formula & symmetry & case & functional & remark & result \\
\hline
4H-SiC & - & interstitial H atom next to an interstitial H atom (H_i–H_i), 4H polytype, charge -1, spin 1/2, about C1 symmetry, nucleus: Si with 1 H at 1.81 Å and 4 C at 1.89 to 1.94 Å, 3.88 Å from the atom with the most spin & HSE06 & this charge is never the stable one; the isotropic part lacks core polarization & isotropic ²⁹Si hyperfine coupling a -63.8 MHz; axial ²⁹Si hyperfine coupling b (A∥ = a + 2b) -4.53 MHz \\
solid-state WF6 & - & molecular crystal, space group Pnma, 4 formula units per primitive cell & r²SCAN+rVV10//rev-vdW-DF2 & the same calculation in rev-vdW-DF2 missed its lab check on differences between like compounds; melting and decomposition are ignored; the volume may be wrong, to judge by measurements & log10 of the vapor pressure in Pa (-150 °C) -8.3; log10 of the vapor pressure in Pa (-100 °C) -2.0; log10 of the vapor pressure in Pa (-50 °C) 1.5; log10 of the vapor pressure in Pa (25 °C) 4.4; sublimation temperature at a vapor pressure of 1 Torr 237 K \\
amorphous SiO2 with 4.1 Si-CH3 per nm² & - & reaction HfCl4 → HfCl3* + Cl*, 1.45 nm² cell & r²SCAN+rVV10 & this method missed its lab check on barriers; an unconfirmed saddle; may include the release of crowding strain; one patch of a glass that a learned potential made; the slab may have a lower form & activation barrier (from the adsorbed state) 1.92 eV; transition-state energy (relative to the separated reactants) 0.99 eV \\
B2H6 adsorbed on Ge(100)-(2×1), with one Cl on each dimer atom & - & coverage 0.78 per nm², intact & r²SCAN+rVV10 & - & shortest nonbonded distance from adsorbate B to surface Cl 3.38 Å; largest change in B-H bond length on adsorption 0.002 Å \\
gas-phase reaction NbCl5(py) → NbCl5 + pyridine & - & py: pyridine & PBE0-D3(BJ) & - & Nb-N distance to the leaving ligand in the reactant 2.375 Å; total Wiberg-Mayer bond order to the leaving ligand 0.33; relaxed force constant of the bond that breaks 95 N/m; Bader charge on the leaving ligand in the reactant 0.12 e; electronic dissociation energy to unrelaxed fragments 152 kJ/mol \\
the aqueous cleavage of the Si-O bond of Si(OSiH3)2(OH)-OSiH3 (a cluster model of SiO2) by HF2⁻ with NH4⁺ & - & 3 further explicit waters, etchant at 1 mol/L, its parts already together, associative path & LC-ωPBE-D3(BJ)/SMD//B3LYP-D4 & this method missed its lab check; the change with temperature is unreliable & log10 of the Eyring rate per bond in s⁻¹ (80 °C, 1 mol/L of preassociated etchant) 2.0 \\
amorphous mixed oxide of indium, gallium and zinc in the atomic proportions 2:1:2 & - & O atom (neighbours Ga at 1.87 Å (which has 4 O), Ga at 1.98 Å (5 O), Zn at 2.05 Å (5 O)), defect-free, quenched sample 2, 1 eV broadening, energy scale calibrated to ZnO's measured peak & LAK with a full core hole on r²SCAN geometries & such values missed their lab check; a learned potential made the glass & onset of the O K-edge absorption (where the cross-section reaches 0.25 Mb) 532.26 eV; centroid of the O K-edge absorption (over 528 to 548 eV) 538.43 eV; peak energy of the O K-edge absorption (1st of 2 peaks) 534.4 eV; peak energy of the O K-edge absorption (2nd of 2 peaks) 542.5 eV \\
the gas-phase dissociative electron attachment e⁻ + PtOF → PtO⁻ + F & - & - & CCSD(T)//ωB97X-D3(BJ) & not checked against measurements; a ground state's spin is unsure & thermochemical threshold energy at 0 K 1.57 eV \\
CF4 adsorbed on TiN(111), with a full layer of O in the places of the next N & - & coverage 1.08 per nm², intact & r²SCAN+rVV10 & an idealized termination & shortest nonbonded distance from adsorbate F to surface Ti 3.64 Å; largest change in C-F bond length on adsorption 0.001 Å \\
gas-phase reaction In(acac)3 + NH3 → In(NH2)(acac)2 + Hacac & - & acac: acetylacetonato & ωB97M-V//PBE0-D3(BJ) & not checked against measurements & reaction enthalpy at 298 K 105.5 kJ/mol; Gibbs energy of reaction at 298 K and 1 bar 86 kJ/mol; Gibbs energy of reaction at 500 K and 1 bar 71 kJ/mol; Gibbs energy of reaction at 700 K and 1 bar 56 kJ/mol \\
hydroxyl-terminated α-Al2O3(0001) at a bridging OH coverage of 15.3 nm⁻² & - & O atom (in C2F3O2; bonded to C; accepting an H bond from O) of the adsorbed product of the step OH* + CF3COOH → O2CCF3* + H2O, coverage 0.73 per nm² & PBEsol ΔSCF on r²SCAN+rVV10 geometries & not checked against measurements; the product may have lower forms; less sure, as electrons probably drifted into a level that the hole pulls down & core-level O 1s binding-energy shift (relative to O bonded to C in gaseous CF3COOH) -3.12 eV \\
Si & Fd-3m & silicon recoil atom, bonded to 4 Si, 144-atom cell at 0 K, kicked along [-0.04 -0.73 1], 35° from pointing at a bonded neighbour, on a line that passes 0.6 Å from the Si atom 3.8 Å ahead & r²SCAN molecular dynamics & not checked against measurements; may be too low, as the damage wasn't relaxed & threshold displacement energy (for any lasting damage) 26.0 eV; threshold displacement energy (for a Frenkel pair, not necessarily of the struck atom) 26.0 eV \\
proton bonded to O at the 180° domain wall on (010) in polar orthorhombic (Pca2₁) Hf0.5Zr0.5O2 & - & with the tetragonal pattern kept and the polar layers in register, cations ordered in planes that alternate along c, charge +1, defect at (0.25, 0.25, 0.25) of the non-polar parent's cell, 4-fold O site, one defect per 53 Å² of wall, wall moving with oxygen staying in its cation tetrahedron & r²SCAN+rVV10 & not checked against measurements & barrier for the same area of wall without the defect 0.141 eV \\
bare C54-TiSi2(001) & - & C atom (bonded to 3 H and Pt, and to Ti of the surface) of intact adsorbed Pt(MeCp)Me3, coverage 0.64 per nm² & RPBE ΔSCF on r²SCAN+rVV10 geometries & its lab check passed, but had no case like this; the thin slab distorts; the surface is metastable, as it has a lower form; partly dissociated, with a bond stretched by over 18%; at best metastable, as a reacted form is lower & core-level C 1s binding energy (from the Fermi level, calibrated to one measured line) 284.40 eV \\
gaseous Hguan & - & name: N,N'-diisopropyl-N'',N''-dimethylguanidine & binary-encounter-Bethe (BEB) theory on Hartree-Fock orbitals with an ωB97M-V threshold & not checked against measurements & electron-impact ionization rate coefficient (Maxwellian electrons, kT = 2 eV) 6.7e-16 m³/s; electron-impact ionization rate coefficient (Maxwellian electrons, kT = 3 eV) 5e-15 m³/s; electron-impact ionization rate coefficient (Maxwellian electrons, kT = 5 eV) 3.3e-14 m³/s; electron-impact ionization rate coefficient (Maxwellian electrons, kT = 10 eV) 1.8e-13 m³/s \\
gas-phase reaction CH3NHCH2CH2N(CH3)CH3 → CH3N(CH2)CH3 + CH3NHCH2 & - & - & a collision-limit estimate on PBE0-D3(BJ) with Lindemann falloff & not checked against measurements & log10 of an upper bound on the rate constant in s⁻¹ (300 °C, in 100 Pa of N2) -5.1 \\
rhombohedral GeTe & - & interstitial Zn atom (Zn_i), with the pure elements as reservoirs & r²SCAN+rVV10 with HSE06 band edges & a lower state may be missing; not checked against measurements & formation energy with Fermi level in mid gap 1.42 eV; most stable charge with Fermi level in mid gap 2 e \\
molecular O2 at an interstitial site in a-In-Zn-O (In:Zn atomic ratio 5:1) & - & at a site beside a void where it rests at charge 0 as a triplet O2 molecule, with O bonded to no metal, and O bonded to no metal, Fermi level at the conduction band minimum, against O2 gas & HSE06 & a learned potential made the glass; not checked against measurements, and a related check on crystals missed; without dispersion; one site in one model; includes a lasting rearrangement of the glass & formation energy (charge -2) 0.79 eV \\
flat-layered hexagonal phase of GaN, with out-of-plane buckling not allowed & - & clamped to the wurtzite phase's (0001) plane at 0% biaxial strain & HSE06 on r²SCAN+rVV10 geometries & this method missed its lab check & calculated band gap 3.31 eV \\
Ti5Si3 & P63/mcm & Na on Si's site, rich limits set by the pure elements or spontaneous vacancies, ignoring other compounds & optB86b-vdW on r²SCAN geometries & not checked against measurements & solution energy (Ti-rich, Na from bulk Na) 3.48 eV; solution energy (Si-rich, Na from bulk Na) 5.55 eV \\
amorphous mixed oxide of indium, gallium and zinc in the atomic proportions 1:3:2 & - & O atom (bonded to 1 Ga and 2 Zn; 3.97 Å from the defect) at interstitial H (charge -1; as a hydroxyl; nearest metals Ga at 2.5 Å, Zn at 2.5 Å, Ga at 2.6 Å, In at 3.0 Å and Zn at 3.4 Å) & r2SCAN & not checked against measurements; a learned potential made the glass; metals trap two of the electrons, and in HSE06 such forms are almost never as stable as charge +1; without the cell's charged background, about 0.2 eV higher per unit of positive charge; with the core hole its sign may differ & initial-state O 1s binding-energy shift (relative to its element's mean in the defect-free film) -0.29 eV; initial-state O 1s binding-energy shift (relative to the same atom without the defect) -0.06 eV \\
cleavage of the Si–O bond in Si(CH3)2F-OSiH3, a molecular model of low-k organosilicate glass, by the OH⁻ ion in water & - & 3 further explicit waters, etchant at 1 mol/L, associative path & ωB97M-V/C-PCM//B3LYP-D4 & this method missed its lab check; the change with temperature is unreliable & log10 of the Eyring rate per bond in s⁻¹ (80 °C, 1 mol/L of etchant) 4.2 \\
180° polarization domain wall on (10-10) in wurtzite-structure Al0.417In0.583N & - & the zigzag inversion boundary IDB*, one random arrangement of 216 sites & LDA on r²SCAN+rVV10 geometries & not checked against measurements; the path didn't fully converge & mean barrier for the wall to move one step, held flat 502 mJ/m² \\
underdense amorphous InGaZnO4 of density 4.75 g/cm³ & - & In atom (bonded to 6 O; to 5 O without the defect; 3.03 Å from the defect) at interstitial H (charge +1; as a hydroxyl; nearest metals Ga at 2.5 Å, In at 2.8 Å, In at 2.9 Å, In at 3.0 Å and In at 3.0 Å) & LAK on r²SCAN geometries & such values missed their lab check, which had only other elements; a learned potential made the glass; includes a lasting rearrangement of the glass & quadrupole coupling C_Q of ¹¹⁵In 276 MHz \\
one K atom on suspended graphene with a H-saturated double vacancy, each of its 4 edge atoms bearing one H & - & where it lands, in a periodic sheet of 74 atoms & r²SCAN+rVV10 & - & work function (on the atom's side) 2.64 eV \\
Al(CH3)2Cl adsorbed on the Rh(211) surface & - & - & detailed balance with unit sticking on r²SCAN+rVV10//rev-vdW-DF2 & the same calculation in rev-vdW-DF2 missed its lab check on binding energies; some starts fell apart, so it may be short-lived; the slab's lower magnetic state isn't used & log10 of the desorption rate constant in s⁻¹ (200 °C) -12.8; log10 of the desorption rate constant in s⁻¹ (300 °C) -7.6; log10 of the desorption rate constant in s⁻¹ (400 °C) -4.0 \\
product complex of the gas-phase ligand exchange Ti(CH3CH(CH3)O)4 + AlH3 → TiH(CH3CH(CH3)O)3 + AlH2(CH3CH(CH3)O) & - & singlet & ωB97X-D3(BJ) & - & Ti-O distance (bond that the reaction breaks) 2.04 Å; Ti-O Mayer bond order (bond that the reaction breaks) 0.39; Al-H distance (bond that the reaction breaks) 3.94 Å; Al-H Mayer bond order (bond that the reaction breaks) 0.00; Ti-H distance (bond that the reaction forms) 1.69 Å; Ti-H Mayer bond order (bond that the reaction forms) 0.96 \\
isolated system of one neutral gallium atom and one neutral rhenium atom & - & lowest electronic state found, relative to the separate atoms & scalar-relativistic CCSD(T) & not checked against measurements; lacks spin-orbit coupling, which matters here; less sure, as one determinant describes the pair poorly & interaction energy (1.4 Å apart) 30.06 eV \\
tetragonal ZrO2 in P42/nmc with La at 6.25% and Ce at 3.12% of the cation sites and O vacancies at 1.56% of the O sites for charge neutrality & - & stress-free, one quasi-random Zr29La2CeO63 cell & r²SCAN+rVV10 & - & effective coordination number of La 7.9; mean bond length of La 2.428 Å; effective coordination number of Zr 6.7; mean bond length of Zr 2.155 Å; effective coordination number of Ce 7.7; mean bond length of Ce 2.319 Å \\
gas-phase dissociative electron attachment e⁻ + C6F12O → (CF3)2CFCO⁻ (as loosely held pieces) + C2F5 & - & parent molecule: perfluoro(2-methyl-3-pentanone) & ωB97M-V//ωB97X-D3(BJ) & not checked against measurements & thermochemical threshold energy at 0 K 0.69 eV \\
gas-phase reaction W(OiPr)5 → WH(OiPr)4 + Me2CO & - & - & ωB97M(2)//PBE0-D3(BJ) & not checked against measurements & reaction enthalpy at 298 K 170.9 kJ/mol \\
polar orthorhombic (Pca21) HfO2 & - & (101) film at 0% biaxial strain, uniform polarization reversal with oxygen crossing the cation planes, through Pbcm & LDA & not checked against measurements & switching barrier 172.4 meV per formula unit; spontaneous polarization (half the charge switched along c) 67.4 μC/cm² \\